phonons at Γ and the response to a field (r2SCAN) run on α-BiB3O6 finished: static permittivity entered in the AMSET transport calculation = 8.5, effective polar-optical-phonon (POP) energy = 58 meV
phonons at Γ and the response to a field (r2SCAN) run on Cu2CdSiTe2S2 in C2, no. 5 finished: static permittivity entered in the AMSET transport calculation = 11.4, effective polar-optical-phonon (POP) energy = 24 meV
phonons at Γ and the response to a field (r2SCAN+U) run on ZnWO4 in P2/c, no. 13 finished: static permittivity entered in the AMSET transport calculation = 17.8, effective polar-optical-phonon (POP) energy = 63 meV
phonons at Γ and the response to a field (r2SCAN+rVV10) run on CdBe2Se3 in Cmc21, temperature: 900, bands: hse06, carriers: electrons, doping: 19 finished: static permittivity entered in the AMSET transport calculation = 8.9, effective polar-optical-phonon (POP) energy = 34 meV
phonons at Γ and the response to a field (r2SCAN+rVV10) run on ordered Mg0.75Hg0.25Te in I-42m, no. 121, temperature: 900, bands: hse06, carriers: holes, doping: 19 finished: static permittivity entered in the AMSET transport calculation = 9.7, effective polar-optical-phonon (POP) energy = 17 meV
phonons at Γ and the response to a field (r2SCAN) run on BaIn2Sb4 in Pnma, temperature: 900, bands: hse06, carriers: holes, doping: 19 finished: static permittivity entered in the AMSET transport calculation = 34.3, effective polar-optical-phonon (POP) energy = 14 meV
phonons at Γ and the response to a field (r2SCAN+rVV10) run on Ag2MgGeSe4 in I-4, no. 82 finished: static permittivity entered in the AMSET transport calculation = 9.5, effective polar-optical-phonon (POP) energy = 22 meV
phonons at Γ and the response to a field (r2SCAN+rVV10) run on chalcopyrite BeSnAs2 in I-42d, no. 122 finished: static permittivity entered in the AMSET transport calculation = 13.2, effective polar-optical-phonon (POP) energy = 28 meV